Calculated properties

corundum (aluminium oxide), Na replacing Al, charge -1, spin 1/2, about C1 symmetry, nucleus: Al with 6 O at 1.78 to 2.03 Å, 1.96 Å from the atom with the most spin
functional: PBEsol on HSE06 geometries
remark: the isotropic part lacks core polarization
isotropic ²⁷Al hyperfine coupling a: -11.7 MHz
axial ²⁷Al hyperfine coupling b (A∥ = a + 2b): 0.67 MHz

wurtzite aluminium nitride, S replacing N adjacent to Ga replacing Al, charge 0, spin 1/2, about Cs symmetry, nucleus: Al with 4 N at 1.89 to 1.92 Å, 2.64 Å from the atom with the most spin, mean of 2 alike
functional: HSE06 hybrid DFT
remark: the isotropic part lacks core polarization
isotropic ²⁷Al hyperfine coupling a: -3.34 MHz
axial ²⁷Al hyperfine coupling b (A∥ = a + 2b): 6.13 MHz